First-principles data

* CoPt2Zn [Pmmm, #47]: r²SCAN lightness in the CIE L*a*b* color space 79, CIE a* 1, CIELAB b* (+ yellow, − blue) -1, C* value in CIELAB color space 1
* C3H5N5 [P21/c, #14]: r²SCAN+rVV10 me* (DOS) 7.1 m_0, effective DOS Nc (T = 300 K) 4.8e+20 per cm³, energy offset of the second conduction band from the first 0.00 eV, mh 6.5 m_0, hole DOS effective mass 6.9 m_0, valence-band effective DOS at 300 K 4.5e+20 per cm³
* Eu2FeSbO7 [Imma, #74]: r²SCAN+U magnetization 1.01 T
* Mg14NiFeO16 [P4/mmm, #123]: r²SCAN+U me* (DOS) 14 m_0, effective DOS Nc (T = 300 K) 1.4e+21 per cm³, separation between the lowest conduction band and the next one of the same spin 0.02 eV, hole DOS effective mass 22 m_0, valence-band effective DOS at 300 K 2.7e+21 per cm³, VB1–VB2 splitting in the spin channel of the VBM 0.90 eV
* Rb2UF8 [Imm2]: HSE calculated lowest direct bandgap 4.67 eV, calculated Eg^SOC 4.07 eV, calculated smallest same-k valence-to-conduction gap with SOC 4.07 eV
* Hf3NiRh2Ga3 [P-62m, #189]: r²SCAN free-carrier plasma frequency 2.55 eV, rms Fermi velocity ⟨v_F²⟩^(1/2) 3.10 ×10⁵ m/s, ρ0 × λ 27.1 ×10⁻¹⁶ Ω m², ωp,min 1.39 eV, maximum plasma frequency 3.95 eV, electrical resistivity times electron mean free path (ρ·λ) for transport along the best axis 12.3 ×10⁻¹⁶ Ω m²
* La4GeCBi [Cmcm]: r²SCAN number of electrons in occupied 5d states per La atom 1.9, number of electrons in occupied 4f states per La atom 0.2, band center ε_4f − EF of occupied La states -1.67 eV, number of electrons in occupied 4s states per Ge atom 1.5, band center ε_4s − EF of occupied Ge states -7.82 eV, number of electrons in occupied 4p states per Ge atom 3.2
* Sr2In2Bi2P [C2/m, #12]: r²SCAN+rVV10 number of electrons in occupied 5s states per In atom 1.3, band center ε_5s − EF of occupied In states -5.40 eV, number of electrons in occupied 5p states per In atom 2.0, number of electrons in occupied 6s states per Bi atom 1.8, band center ε_6s − EF of occupied Bi states -10.82 eV, number of electrons in occupied 6p states per Bi atom 3.7